Computed values

- Al2Pt3Ba [P6/mmm, hexagonal]: PBEsol phonon-limited electrical resistivity at 300 K in the lowest-resistivity direction 7.80 uOhm cm, ratio of the largest to the smallest principal resistivity 3.96, phonon-limited electrical resistivity at 77 K from the Ziman formula 3.08 uOhm cm, temperature coefficient of the phonon-limited resistivity at 300 K 0.35 % per K, Drude scattering time τ at 300 K 10.4 fs, unscreened plasma energy ħω_p calculated with the PBEsol functional 5.49 eV
- LaSi [Cmcm, orthorhombic]: PBEsol phonon-limited electrical resistivity at 300 K in the lowest-resistivity direction 29.67 uOhm cm, ratio of the largest to the smallest principal resistivity 1.77, phonon-limited electrical resistivity at 77 K from the Ziman formula 6.79 uOhm cm, temperature coefficient of the phonon-limited resistivity at 300 K 0.36 % per K, Drude scattering time τ at 300 K 10.3 fs, unscreened plasma energy ħω_p calculated with the PBEsol functional 3.44 eV
- Al5Mo [R32, rhombohedral]: PBEsol phonon-limited electrical resistivity at 300 K in the lowest-resistivity direction 18.21 uOhm cm, ratio of the largest to the smallest principal resistivity 1.12, 300 K nanowire resistivity for a square cross section 8 nm on a side 39.0 uOhm cm, phonon-limited resistivity–density product at 300 K 82.6 μΩ cm g/cm³
- RhRbP [P4/nmm, tetragonal]: r2SCAN phonon-limited electrical resistivity at 300 K in the lowest-resistivity direction 16.33 uOhm cm